Calculated properties

DFT-PBEsol predicts that La₂NiCu (Fm3̄m) has an average volume per atom of 22.1 Å^3/atom.
DFT-PBEsol gives Mn3Cr3Ge2 (R32) a N(E) within ~0.2 eV of EF of 1.060 states/eV per atom.
PET-OMat-S (machine-learned potential) predicts that NbMo₂Se₂Te₄ (P3m1) (remark: doubtful: it includes the strain energy of another functional's geometry) has a heat of formation of -0.46 eV atom⁻¹.
PET-OMat-S (machine-learned potential) gives La₃RuIn (Fmmm) a bulk elastic modulus of 44 GPa.
DFT-HSE06 predicts that Ag₂CuPS₄ (Fmm2) has a total-energy difference E − E(ordered I4̄) of 34.81 meV per atom.
MACE-MPA-0 (machine-learned potential) predicts that SrLa₄Mg (P4/mmm) has a bulk elastic modulus of 27 GPa.
DFT-PBEsol predicts that ScBiGa2O6 (P-3) (on the lattice of YScGa2O6) has a conduction-band effective mass of 1.07 m_0.
MACE-MPA-0 (machine-learned potential) gives PtPdSi₂ (P2₁/m) ((100) plane strained biaxially by -2%) an average volume per atom of 14.7 Å^3/atom.